r2SCAN+D3(BJ) run on K2CuC2O6 (space group Fdd2), at 9 GPa finished: magnetic moment per atom = 0.09 μ_B/atom
LDA run on Pd2PtNi3 (space group R-3m) finished: magnetic moment per atom = 0.52 μ_B/atom
MS-B86bl run on MnNi2Li (space group Fm-3m) finished: magnetic moment per atom = 1.13 μ_B/atom
HSE06 run on CoNi2Cu2Al5 (space group P4mm, tetragonal) finished: magnetic moment per atom = 0.12 μ_B/atom
vdW-DF2 run on Rh2CoGe (space group I4/mmm, tetragonal) finished: magnetic moment per atom = 0.53 μ_B/atom
WC run on PuPt2 (space group Fd-3m, cubic) finished: magnetic moment per atom = 1.73 μ_B/atom
r2SCAN run on CoNi5 (space group P-62m, hexagonal) finished: magnetic moment per atom = 0.89 μ_B/atom
HSE03 run on Fe2Cr3O8 (space group R3m, rhombohedral) (remark: doubtful: the run may have ended in a false, metastable or unconverged electronic or spin state) finished: magnetic moment per atom = 0.46 μ_B/atom
mBEEF run on ScZr5Co6 (space group Immm, orthorhombic), spins ferromagnetic finished: magnetic moment per atom = 0.44 μ_B/atom
BEEF-vdW run on DyRuNi (space group Imma, orthorhombic) finished: magnetic moment per atom = 1.59 μ_B/atom
PBEsol run on Fe6Cu3PdNi2 (space group P4/mmm, tetragonal), -2.25% biaxial strain in the (001) plane finished: magnetic moment per atom = 1.42 μ_B/atom
PBEsol run on YMnFeSi2 (space group F222, orthorhombic), I-4m2 order finished: magnetic moment per atom = 0.55 μ_B/atom
LDA run on SrPdFeAl5 (space group Imm2, orthorhombic) finished: magnetic moment per atom = 0.07 μ_B/atom
r2SCAN run on KU2Te6 (space group Immm), +0.75% uniaxial strain along [001] finished: magnetic moment per atom = 0.50 μ_B/atom
MGGAC run on TaMoCo4Al2 (space group P4/mmm), +1.5% biaxial strain in the (001) plane, other dimensions held finished: magnetic moment per atom = 0.62 μ_B/atom
HSE06 run on Mg2MnIBr5 (space group Cm, monoclinic), spins alternating (110) planes finished: magnetic moment per atom = 0.00 μ_B/atom